Calculated properties

We ran LAK on r2SCAN geometries on a Ga atom (bonded to 5 O; to 4 O without the defect; 3.81 Å from the defect) at an O vacancy (charge 0; the missing O was bonded to 3 Ga; nearest metals Ga at 1.4 Å, Ga at 1.9 Å, Ga at 2.7 Å, Zn at 3.2 Å and Ga at 3.5 Å) in a-GaZnO (Ga:Zn = 2:1) (remark: such values missed their lab check; a learned potential made the glass) and found that its ⁷¹Ga quadrupolar coupling constant C_Q is 8.5 MHz.
When a Ga atom (bonded to 4 O; to 5 O without the defect; 2.37 Å from the defect) at an O vacancy holding one H (charge -1; as H on metal; the missing O was bonded to 3 Ga and 1 Zn; nearest metals Ga at 1.5 Å, Ga at 1.8 Å, Zn at 2.2 Å, Ga at 2.4 Å and Zn at 3.4 Å) in amorphous phase of In-Ga-Zn-O with 1:4:1 cation stoichiometry is calculated with LAK on r2SCAN geometries (remark: such values missed their lab check; a learned potential made the glass; it may ionize in a larger cell; metals trap two of the electrons, and in HSE06 such forms are almost never as stable as charge +1), the ⁷¹Ga quadrupolar coupling constant C_Q is -17.6 MHz.
When a Ga atom (bonded to 5 O; 3.72 Å from the defect) at interstitial H (charge -1; as a hydroxyl; nearest metals Ga at 2.4 Å, Ga at 2.6 Å, Zn at 2.6 Å, Ga at 2.7 Å and Zn at 2.9 Å) in a-GaZnO (Ga:Zn = 5:1) is calculated with HSE06 on r2SCAN geometries (remark: such values missed their lab check; a learned potential made the glass; metals trap two of the electrons; includes a lasting rearrangement of the glass), the ⁷¹Ga quadrupolar coupling constant C_Q is 22.2 MHz.
When a Ga atom (bonded to 5 O; 3.08 Å from the defect) at an O vacancy (charge +2; the missing O was bonded to 3 Ga; nearest metals Ga at 1.7 Å, Ga at 2.1 Å, Ga at 2.8 Å, Ga at 3.1 Å and Ga at 3.6 Å) in amorphous Ga2O3 is calculated with DFT-r2SCAN (remark: such values missed their lab check; a learned potential made the glass; includes a lasting rearrangement of the glass), the ⁷¹Ga quadrupolar coupling constant C_Q is 22.9 MHz and the electric-field-gradient (EFG) asymmetry η is 0.19.
We ran DFT-r2SCAN on a Ga atom (bonded to 5 O; 2.40 Å from the defect) at an O vacancy holding two H (charge +2; as one H on metal and a hydroxyl; the missing O was bonded to 3 Ga; nearest metals Ga at 1.9 Å, Ga at 1.9 Å, Ga at 3.1 Å, Ga at 3.8 Å and Ga at 3.9 Å) in a-InGaO (In:Ga = 1:5) (remark: such values missed their lab check; a learned potential made the glass) and found that its ⁷¹Ga quadrupolar coupling constant C_Q is -19.9 MHz and its electric-field-gradient (EFG) asymmetry η is 0.62.